DFT results

compound  space group  system  theory  electron work function [eV]
RhIn2  Fm-3m  (111) surface, 7.2 Å film  DFT-LDA  4.44
U2N2Te  No. 139  (1 0 1)-oriented surface, thickness t = 7.3 Å  DFT (PBEsol)  2.25
tetragonal Heusler SnRh2Fe  -  (1 0 0)-oriented surface, thickness t = 6.1 Å  hybrid DFT (HSE06)  4.33
Rh3V2  No. 71  (0 0 1)-oriented surface, thickness t = 13.7 Å  DFT (PBEsol)  4.39
ordered In0.75Al0.25N  No. 166  (11-20)-oriented surface, thickness t = 6.4 Å  DFT (r2SCAN)  4.68
RhIrW2  No. 139  (1 0 0)-oriented surface, thickness t = 5.8 Å  DFT (r2SCAN)  4.67
Ir2Si  No. 62  (0 1 0)-oriented surface, thickness t = 4.0 Å  r²SCAN+SOC  5.20
BaMg2AgZn  I4mm  (100) surface, 4.6 Å film  r²SCAN+SOC  2.76